Computed values

Calculations on Nb on the Ga site (NbGa) in beta-gallium oxide (space group C2/m, #12) (octahedral Ga site, charge +2) with r2SCAN yield an off-centre shift of niobium relative to the lattice site of 0.09 Å. Calculations on Nb on the In site (NbIn) in indium gallium zinc oxide (space group R3m, #160) (ordered model, charge +2) with r2SCAN yield an off-centre shift of niobium relative to the lattice site of 0.14 Å.